Simulation summary

r2SCAN+rVV10 predicts that an isolated W adatom on Cu(110) (remark: the adatom is metastable, as it's lower once it enters or rearranges the surface; functionals disagree on its spin) has a distance to the nearest Cu atom (at its lowest site) of 2.48 Å, a height above the clean surface's outermost atom (at its lowest site) of 1.21 Å, a Bader charge (at its lowest site) of 0.30 e and a magnitude of its Hirshfeld spin moment (at its lowest site) of 2.78 μB.